Calculated properties

Q: What does LAK on r2SCAN geometries give for an In atom (bonded to 5 O; 3.65 Å from the defect) at an O vacancy holding one H (charge -1; as H on metal; the missing O was bonded to 3 Zn; nearest metals Zn at 1.7 Å, Zn at 1.7 Å, Zn at 2.8 Å, Zn at 3.1 Å and In at 3.1 Å) in amorphous In-Zn oxide (In:Zn = 1:2) (remark: such values missed their lab check, which had only other elements; a learned potential made the glass; it may ionize in a larger cell; metals trap two of the electrons, and in HSE06 such forms are almost never as stable as charge +1; includes a lasting rearrangement of the glass; the sign means little, as η is near 1)?
A: The quadrupole coupling constant C_Q of ¹¹⁵In is -274 MHz.

Task: estimate the GGA-PBEsol result for the band of the scissor of NH2 bonded to Si (one mode per cell) at the reacting site after the step N-H* + SiH3(NiPr2) → N-SiH3* + HNiPr2 on β-Si3N4(0001) (NH2: 6.0 nm⁻², NH: 6.0 nm⁻²) (1.5 nm² cell) (remark: not checked against measurements; the product may have lower forms; rough, from few k-points).
Answer: IR intensity per cell summed over both in-plane directions 4.0 km/mol